Q: What does r2SCAN meta-GGA give for the (10-1) face of NbMgSmCaO6 [Pc]?
A: The surface energy is 1.50 J/m2.

Task: estimate the r2SCAN meta-GGA result for Mg2TeO5 [Cmcm] (temperature: 300).
Answer: lattice thermal conductivity in its best direction at 300 K by the Boltzmann equation in r2SCAN 7.77 W/(m K), mean lattice thermal conductivity with one isotope of each element at 300 K by the Boltzmann equation in r2SCAN 7.08 W/(m K), share of the heat-carrying phonons' scattering that is by four-phonon collisions at 300 K by the Boltzmann equation in r2SCAN 11.7 %, free path beyond which half of the heat is carried at 300 K by the Boltzmann equation in r2SCAN 55.6 nm, lattice thermal conductivity along a at 300 K by the Boltzmann equation in r2SCAN 7.56 W/(m K) and lattice thermal conductivity along b at 300 K by the Boltzmann equation in r2SCAN 5.78 W/(m K)

Q: What does r2SCAN meta-GGA give for CsAsCl4 [Pbcm]?
A: The volume is 34.0 Å³/atom.

Q: What does r2SCAN meta-GGA give for the (103) face of Mo3Ta [Immm]?
A: The work function is 3.88 eV.

Task: estimate the r2SCAN+rVV10 result for Cu2AlBS4 [I-4].
Answer: lattice thermal conductivity in its best direction at 300 K by the Boltzmann equation in r2SCAN 8.37 W/(m K)

Q: What does r2SCAN meta-GGA give for the (010) face of GaZr3C [Cmcm]?
A: The work function is 3.90 eV.

Q: What does r2SCAN meta-GGA give for Be2Mo2Ta [P4/mbm] (wavelength: 633, thickness: 10)?
A: The least plasma energy over polarisations is 3.19 eV, the ratio of the second-greatest to the greatest of the three principal plasma energies is 0.57, the reflectance at 633 nm is 51 %, the plasmonic quality −ε1/ε2 at 633 nm is 0.00, the lightness L* is 77 and the redness a* is 0.00.

Q: What does r2SCAN meta-GGA give for Ga2MgSc2 [P4/mbm]?
A: The ratio of the second-greatest to the greatest of the three principal plasma energies is 0.73, the share of sunlight that a flat surface absorbs is 42 %, the transmittance of daylight through a film 10 nm thick is 34.7 %, the plasmonic quality −ε1/ε2 at 555 nm is 0.42, the reflectance at 555 nm is 55 % and the contrast of the reflectance between polarisations at 555 nm is 27 points.

Task: estimate the r2SCAN+rVV10 result for Rh2Se3 [Pbcn].
Answer: plasma frequency along a 0.60 eV, plasma frequency along b 0.53 eV, plasma frequency along c 0.73 eV and highest plasma frequency of any direction 0.73 eV

Q: What does r2SCAN meta-GGA give for the (011) face of Hf3Sc2Ge4 [Pnma]?
A: The work function is 4.07 eV.

Q: What does r2SCAN+rVV10 give for clinohedrite (CaZnSiO4·H2O)?
A: The shear modulus is 47 GPa and the Young's modulus is 121 GPa.

Q: What does r2SCAN+U, with HSE06's ε∞ give for VO [Pmmn]?
A: The static dielectric constant is 10.3.

Q: What does r2SCAN meta-GGA give for the (210) face of Fe3ZrGe2 [P2_1/m]?
A: The surface energy is 1.53 J/m2.

Q: What does r2SCAN meta-GGA give for Hf3LiN4 [I4/mmm]?
A: The root-mean-square Fermi velocity is 9.08 10⁵ m/s, the plasma frequency along a is 5.40 eV, the plasma frequency along b is 5.40 eV and the plasma frequency along c is 4.13 eV.

Task: estimate the r2SCAN+rVV10 result for MoSc2O6 [P321].
Answer: magnetic moment 0.00 μB/atom

Task: estimate the r2SCAN meta-GGA result for LaRbSe4 [P4/nbm].
Answer: electronic permittivity by r2SCAN 6.10